Computed values

[BEEF-vdW on rev-vdW-DF2 geometries] pristine (110) facet of W, ordered monolayer of the carboxylic acid C7H6O2 (R-COOH → RCOO* + ½ H2, R = phenyl), 3.54 molecules per nm², 1 per cell (remark: not checked against measurements; a carboxylate has bent over, and binds through its carbon too): energy change per molecule on reaction of the gas with the uncoated surface (negative if energy is released) = -1.92 eV
[r²SCAN+rVV10 on rev-vdW-DF2 geometries] pristine (111) facet of Cu, ordered monolayer of the amine C6H7N (R-NH2 → RNH2*, R = phenyl), 4.55 molecules per nm², 2 per cell (remark: not checked against measurements; not every molecule is bonded to the surface): energy change per molecule on reaction of the gas with the uncoated surface (negative if energy is released) = -0.97 eV
[BEEF-vdW on rev-vdW-DF2 geometries] pristine (110) facet of Mo, ordered monolayer of the alkyne C10H18 (R-C≡CH → RCC* + ½ H2, R = octyl), 3.58 molecules per nm², 1 per cell (remark: not checked against measurements): energy change per molecule on reaction of the gas with the uncoated surface (negative if energy is released) = -3.51 eV, Φ_bare = 4.79 eV
[r²SCAN+rVV10 on rev-vdW-DF2 geometries] bare TiN(100), ordered monolayer of the thiol C4H10S (R-SH → RS* + ½ H2, R = butyl), 4.48 molecules per nm², 2 per cell (remark: not checked against measurements): energy change per molecule on reaction of the gas with the uncoated surface (negative if energy is released) = -1.57 eV, Φ_bare = 2.78 eV
[BEEF-vdW on rev-vdW-DF2 geometries] clean (001) surface of monoclinic HfO2, ordered monolayer of the alcohol C18H38O (R-OH → RO* + H*, R = octadecyl, H* on a surface anion), 3.79 molecules per nm², 1 per cell (remark: not checked against measurements): energy change per molecule on reaction of the gas with the uncoated surface (negative if energy is released) = -2.69 eV
[rev-vdW-DF2] bare anatase TiO2(101) slab, ordered monolayer of the carboxylic acid C12H24O2 (R-COOH → RCOO* + H*, R = undecyl, H* on a surface anion), 2.58 molecules per nm², 1 per cell (remark: not checked against measurements): energy change per molecule on reaction of the gas with the uncoated surface (negative if energy is released) = -2.04 eV, reaction energy per unit area relative to the uncoated surface and gas-phase molecules (negative = favorable) = -5.3 eV/nm²
[rev-vdW-DF2] unmodified Cu2O (111) surface, ordered monolayer of the alcohol C12H26O (R-OH → RO* + H*, R = dodecyl, H* on a surface anion), 4.84 molecules per nm², 3 per cell (remark: not checked against measurements; a non-stoichiometric surface may be more stable; not every molecule is bonded to the surface; protons moved, so the layer isn't quite the equation's product; includes a rearrangement of the surface): energy change per molecule on reaction of the gas with the uncoated surface (negative if energy is released) = -1.96 eV, reaction energy per unit area relative to the uncoated surface and gas-phase molecules (negative = favorable) = -9.5 eV/nm²
[rev-vdW-DF2] pristine (0001) facet of Ru, ordered monolayer of the carboxylic acid C9H18O2 (R-COOH → RCOO* + ½ H2, R = octyl), 3.97 molecules per nm², 1 per cell (remark: not checked against measurements): energy change per molecule on reaction of the gas with the uncoated surface (negative if energy is released) = -1.90 eV, reaction energy per unit area relative to the uncoated surface and gas-phase molecules (negative = favorable) = -7.6 eV/nm², Φ_bare = 5.35 eV
[BEEF-vdW on rev-vdW-DF2 geometries] bare Co(0001), ordered monolayer of the alcohol C4H10O (R-OH → RO* + ½ H2, R = butyl), 4.76 molecules per nm², 1 per cell (remark: not checked against measurements): energy change per molecule on reaction of the gas with the uncoated surface (negative if energy is released) = -0.57 eV, Φ_bare = 5.14 eV